Computed values

formula & symmetry & system & theory & remark & defect formation energy [eV] \\
\hline
YNaP₂S₆ & P1̄, No. 2 & neutral S vacancy (VS) (site 1 of 6), 40-atom cell, from the pure elements & r²SCAN+rVV10 & doubtful: it includes the strain energy of another functional's geometry & 1.80 \\
NbHfLaN₃ & P2₁/m, No. 11 & neutral La vacancy (VLa), 24-atom cell, from the pure elements & r²SCAN+SOC & doubtful: it includes the strain energy of another functional's geometry & 4.07 \\
Mo₅V₃N₈ & P3̄m1, No. 164 & neutral Mo vacancy (Vac_{Mo}) (site 3 of 3), 32-atom cell, from the pure elements & optB86b-vdW & doubtful: it includes the strain energy of another functional's geometry & 1.62 \\
AlGa₂P₃ & Cm, No. 8 & neutral P vacancy (VP) (site 3 of 6), 36-atom cell, from the pure elements & AM05 & doubtful: it includes the strain energy of another functional's geometry & 3.58 \\
YFe6Ga6 & Immm & neutral Fe vacancy (site 2 of 2), 26-atom cell, from the pure elements & PET-OMat-S (machine-learned potential) & - & 1.70 \\
Ni₄PtFe₃ & R3̄m, No. 166 & neutral Pt antisite on the Fe site (PtFe), 32-atom cell, from the pure elements & MACE-MPA-0 (machine-learned potential) & - & -0.23 \\
AgTi₃S₆ & P3̄1c, No. 163 & neutral Ag antisite on the Ti site (AgTi) (site 1 of 2), 40-atom cell, from the pure elements & SevenNet-l3i5 (machine-learned potential) & - & 5.05 \\
Ge9Si & I-4 & neutral Ge-on-Si antisite, 40-atom cell, Si-rich & r²SCAN & - & -0.03 \\
Mo₃TiS₈ & Pmm2, No. 25 & neutral O interstitial defect (Oᵢ), 24-atom cell, from the pure elements & OFR2 & doubtful: it includes the strain energy of another functional's geometry & -0.34 \\
Fe3Ir & Fm-3m & neutral Fe vacancy (next to 8 Fe), 32-atom cell, Ir-rich & r²SCAN+rVV10 & - & 1.71 \\
PdBaTe & P6̄m2, No. 187 & neutral Te vacancy (VTe) (site 2 of 2), 36-atom cell, from the pure elements & GGA-PBEsol & - & 4.05 \\
Pt2Pd5Al & Pbam & neutral Pd vacancy (site 3 of 3), 32-atom cell, from the pure elements & PET-OMAD-S (machine-learned potential) & - & 1.50 \\